Simulation summary

According to HISS, a Si dangling bond (backed by three N) with P in place of the Si near the interface of SiO2 on Si3N4 (6.8 Å into the amorphous Si3N4 from interface 1) (remark: one site in one model; the same calculation in HSE06 missed its lab check) has a (+2/0) charge transition level above the VBM of amorphous Si₃N₄ of 2.11 eV and a (0/-2) charge transition level above the VBM of amorphous Si₃N₄ of 3.93 eV.